{"compound": "N diffusion along the Σ17 (410)[001] symmetric tilt grain boundary in fcc Cu", "method": "DFT (PBEsol)", "remark": "the same calculation in r2SCAN missed its lab check", "migration barrier of the interstitial N (along [001]) [eV]": 0.59, "migration barrier of the interstitial N (along [1-40]) [eV]": 1.47}